{"compound": "Nb3Mn5Co3Zn", "space_group": "P3m1", "method": "PET-OMat-S (machine-learned potential)", "remark": "without LO-TO splitting", "highest phonon wavenumber at q = 0 (without LO–TO splitting) [cm^-1]": 345}
{"compound": "MgSc₂GeO₆", "space_group": "#187", "method": "SevenNet-0 (machine-learned potential)", "remark": "without LO-TO splitting", "highest phonon wavenumber at q = 0 (without LO–TO splitting) [cm^-1]": 760}
{"compound": "RbInAsH", "space_group": "#186", "method": "vdW-DF3-opt1", "remark": "without LO-TO splitting", "highest phonon wavenumber at q = 0 (without LO–TO splitting) [cm^-1]": 1464}
{"compound": "Ti3TaCo4", "space_group": "R-3m", "method": "EAM (force field)", "remark": "without LO-TO splitting", "highest phonon wavenumber at q = 0 (without LO–TO splitting) [cm^-1]": 274}
{"compound": "CaTl₂Bi₂", "space_group": "#194", "method": "HSE06", "remark": "without LO-TO splitting", "highest phonon wavenumber at q = 0 (without LO–TO splitting) [cm^-1]": 149}
{"compound": "YNi₂In", "space_group": "#194", "method": "MACE-MPA-0 (machine-learned potential)", "remark": "without LO-TO splitting", "highest phonon wavenumber at q = 0 (without LO–TO splitting) [cm^-1]": 193}
{"compound": "C₆H₂Cl₂O₄", "space_group": "#14", "method": "rVV10", "remark": "without LO-TO splitting", "highest phonon wavenumber at q = 0 (without LO–TO splitting) [cm^-1]": 3102}
{"compound": "Nb₅MoCu₄", "space_group": "#123", "method": "SevenNet-l3i5 (machine-learned potential)", "remark": "without LO-TO splitting", "highest phonon wavenumber at q = 0 (without LO–TO splitting) [cm^-1]": 181}
{"compound": "Y₄CoRhPd", "space_group": "#10", "method": "PBEsol", "remark": "without LO-TO splitting", "highest phonon wavenumber at q = 0 (without LO–TO splitting) [cm^-1]": 203}
{"compound": "Mg₂Sc₂Pd₃Pt₉", "space_group": "#8", "system": "Cm-type order, 42% pairs of dissimilar atoms", "method": "PET-OMAD-S (machine-learned potential)", "remark": "without LO-TO splitting", "highest phonon wavenumber at q = 0 (without LO–TO splitting) [cm^-1]": 284}
{"compound": "Sc3InAlN5", "space_group": "R3m", "method": "PBEsol", "remark": "without LO-TO splitting", "highest phonon wavenumber at q = 0 (without LO–TO splitting) [cm^-1]": 678}
{"compound": "In₄NAsSb₂", "space_group": "#156", "method": "PET-OMat-S (machine-learned potential)", "remark": "without LO-TO splitting", "highest phonon wavenumber at q = 0 (without LO–TO splitting) [cm^-1]": 459}